First-principles data

- K2Zn2TeS4 in C2/m: r2SCAN+rVV10 magnetic moment 0.00 Bohr magnetons per atom
- Sr4Ga5Al3O16 in P1: r2SCAN meta-GGA magnetic moment 0.00 Bohr magnetons per atom
- Th2TcOs in Fm-3m: r2SCAN meta-GGA magnetic moment 0.00 Bohr magnetons per atom